CoInSn4 [P4/mmm] was studied in r2SCAN, where its energy of formation equals 0.14 eV per atom. Within rVV10, YSeCl [No. 59] is found to have a highest zone-centre vibration of the computed cell of 251.7 cm⁻¹.